Compound	Space group	System	Method	Remark	Result
Y2S2Te	I4/mmm	-	DFT (PBEsol)	-	extinction coefficient at 193 nm 1.647
trigonal W2AlTlO8	P-3m1, no. 164	-	EV93	-	extinction coefficient at 193 nm 0.929; long-wavelength refractive index (mean over directions) 1.731; birefringence (extraordinary less ordinary index) -0.028
monoclinic magnesium ditantalate	C2/m, no. 12	-	DFT (PBEsol)	-	extinction coefficient at 193 nm 1.507
orthorhombic SrBF5	Pmn2_1, no. 31	-	HSE06+BSE	-	extinction coefficient at 193 nm 0.000
rhombohedral RhAuO2	R-3m, no. 166	+5.4% [1-100]/[0001] shear strain	r2SCAN meta-GGA	doubtful: two programs disagree under PBEsol	extinction coefficient at 193 nm 1.235
HfTa2WO10	P4	at 10 GPa	HSE06 hybrid DFT	doubtful: two programs disagree under PBEsol	extinction coefficient at 193 nm 1.140
cubic NbTaCs6Se8	P-43m, no. 215	-	DFT (PBEsol)	-	extinction coefficient at 193 nm 1.353
monoclinic magnesium metaphosphate	C2/m, no. 12	-	DFT (PBEsol)	-	extinction coefficient at 193 nm 0.105
orthorhombic MnSc2TeO8	Cmmm, no. 65	spin-paired calculation	r2SCAN meta-GGA	-	extinction coefficient at 193 nm 1.218
trigonal IrMgRbCl6	P312, no. 149	-	r2SCAN meta-GGA	-	extinction coefficient at 193 nm 1.268
rhombohedral AlBiBr6	R-3, no. 148	-	DFT (PBEsol)	doubtful: two programs disagree under PBEsol	extinction coefficient at 193 nm 0.429
hexagonal CuRbSe	P6_3/mmc, no. 194	-	DFT (PBEsol)	-	extinction coefficient at 193 nm 1.524
Fr2KScCl6	Fm-3m	-	AK13	-	extinction coefficient at 193 nm 0.021; long-wavelength refractive index (mean over directions) 1.542; birefringence (extraordinary less ordinary index) 0.000
tetragonal GaHgIr2	P4_2/mmc, no. 131	-	MS-B86bl	-	extinction coefficient at 193 nm 2.291
tetragonal RuTa	-	-	DFT (PBEsol)	doubtful: two programs disagree under PBEsol	extinction coefficient at 193 nm 2.914
triclinic Al2SSeTe	P1, no. 1	P1-ordered, unlike-pair fraction 62%	DFT (PBEsol)	doubtful: it relaxed to a cell whose proportions differ from the given one's by over 8%	extinction coefficient at 193 nm 2.198; long-wavelength refractive index (mean over directions) 2.572
Ruddlesden-Popper Zn2K3F7	-	-	G0W0+BSE	-	extinction coefficient at 193 nm 0.000
Rb4Te3Se	Pm	-	DFT (PBEsol)	-	extinction coefficient at 193 nm 1.509
AuVO3	R-3	-	DFT (PBEsol)	-	extinction coefficient at 193 nm 1.206
hexagonal RhPbO3	P6_3/mmc, no. 194	at the lattice parameters of BaRhO3	DFT (PBEsol)	doubtful	extinction coefficient at 193 nm 1.984
LaSeH	P-6m2	-	BEEF-vdW	-	extinction coefficient at 193 nm 2.407
perovskite YbKF3	-	-	HSE06+BSE	-	extinction coefficient at 193 nm 0.000
Ca2CdO2I2	C2/m	-	DFT (PBEsol)	-	extinction coefficient at 193 nm 2.053
trigonal Cs3H2F	P-3m1, no. 164	-	DFT (PBEsol)	-	extinction coefficient at 193 nm 0.746